Calculated properties

When interstitial O in non-crystalline In-Zn oxide of metal ratio In:Zn = 2:1 (Q = -1, O coordination: 3 × In at 2.15, 2.20, 2.33 Å) is calculated with r2SCAN (remark: a learned potential made the glass), the Bader charge of that O is -1.02 e.